compound	symmetry	method	remark	formation energy [eV/atom]
Au4B	R-3m	WC	doubtful: it includes the strain energy of another functional's geometry	0.30
monoclinic In6PN2Sb3	Cm	vdW-DF-cx	-	0.16
Sc4MnRu	Pmmn	DFT-PBEsol	-	-0.13
tetragonal MnAu5Sb	P4/mmm	OFR2	doubtful: it includes the strain energy of another functional's geometry	-0.01
rhombohedral Mn2CrGeS6	R3	SOGGA11	doubtful: it includes the strain energy of another functional's geometry	-0.43
tetragonal Ir3PtCu2	P4mm	SevenNet-l3i5 (machine-learned potential)	-	0.10
Nb2V3Ru3	Cmmm	PET-OMat-S (machine-learned potential)	-	-0.22
rhombohedral Ge4P5N3	R3	DFT (LDA)	doubtful: it includes the strain energy of another functional's geometry	0.04
hexagonal VRh3	P63/mmc	DFT-PBEsol	-	-0.41
orthorhombic InAl3P3Sb	Pmm2	MS2	-	-0.44
Ni4GeSi	P4/mmm	PET-OMat-S (machine-learned potential)	-	-0.28
tetragonal Au2NiSn	P4/mmm	DFT-r2SCAN	-	0.06
tetragonal Sr2ZrPbO6	I4/m	DFT-r2SCAN	-	-2.75
monoclinic CsCdInP2	C2/m	DFT-r2SCAN	-	-0.40
orthorhombic PbSnS2	Amm2	RPA@r2SCAN	-	-0.63
tetragonal K2CdSiSe4	I-42m	PET-MAD-S 1.6 (machine-learned potential)	-	-0.91
orthorhombic TaNbBiO7F	Amm2	DFT-r2SCAN	-	-2.36
monoclinic Sc4P2Se3	C2/m	DFT-HSE06	-	-1.66
CsRbAgAs	P21/m	DFT-PBEsol	-	-0.36
trigonal MgCdZn4Se6	P3m1	SCAN	doubtful: it includes the strain energy of another functional's geometry	-0.85
YCoAlGa	Cmc21	DFT-r2SCAN	-	-0.53
Fr3RbK2Bi2	P3m1	DFT-HSE06	doubtful: it includes the strain energy of another functional's geometry	-0.38
tetragonal Tl2BaPtO4	I-4m2	DFT-r2SCAN	doubtful: a missing or small moment may come from starting with too little spin, or none	-1.17
MnZnB	Cmmm	r2SCAN+rVV10	-	-0.10